Simulation summary

At the r2SCAN level, interstitial Mg diffusion in Ti₂AlN [#194] (remark: not checked against measurements; a structure wasn't relaxed in its final electronic state) shows a migration energy in the (001) plane of 0.40 eV, an upper limit on the migration energy for diffusion in all three dimensions of 7.30 eV and a formation energy of the highest transition state for Mg migration, referenced to bulk Mg of 3.65 eV.
At the r2SCAN+rVV10 level, the band of the antisymmetric Hf-O stretch of O bonded to two Hf and Ru (mixed with the antisymmetric Hf-O stretch of O bonded to three Hf and Ru; Ru-C stretch of CH bonded to two C and Ru; one mode per cell) at the reacting site after the step O-H* + RuCp2 → O-Ru(C5H5)* + CpH on hydroxylated monoclinic HfO₂(-111) slab carrying 2.3 bridging and 2.3 terminal OH groups per square nanometer (1.3 nm² cell) (remark: the product may have lower forms) shows a ⟨d⟩ of the stretching bonds of 2.063 Å and a Cartesian interatomic force constant along the bond of 7.2 eV/Å².